According to ωB97M-V/SMD//B3LYP-D4 with no outer waters, [Mg(C$_5$H$_7$O$_2$)(H$_2$O)$_4$]⁺(aq) (octahedral, singlet, ligand bound by 2 carbonyl O; ligand, in any protonation state: acetylacetonate) has a partial charge on Mg from IAO population analysis of 1.65 e, an intrinsic atomic orbital charge on the acetylacetonate ligand of -0.85 e, a mean q$_{IAO}$ per H₂O ligand of 0.05 e and a q$_{IAO}$(most positive H) of 0.434 e.
At the ωB97M-V/SMD//B3LYP-D4 with no outer waters level, Mg(NH$_3$)(H$_2$O)$_5$²⁺ (aq) (octahedral, singlet) shows a partial charge on Mg from IAO population analysis of 1.66 e, an intrinsic atomic orbital charge on the ammonia ligand of 0.07 e, a mean q$_{IAO}$ per H₂O ligand of 0.05 e and a q$_{IAO}$(most positive H) of 0.435 e.
According to ωB97M-V/SMD//B3LYP-D4 with no outer waters, aqueous [Mg(NH2OH)(OH)(H2O)4]⁺ (octahedral, singlet, ligand bound by 1 amine N, protonated at O on N; ligand, in any protonation state: hydroxylamine) has a partial charge on Mg from IAO population analysis of 1.65 e, an IAO-derived net charge of bound NH$_2$OH of -0.08 e, a mean q$_{IAO}$ per H₂O ligand of 0.05 e, a q$_{IAO}$(OH ligand) of -0.77 e and a q$_{IAO}$(most positive H) of 0.433 e.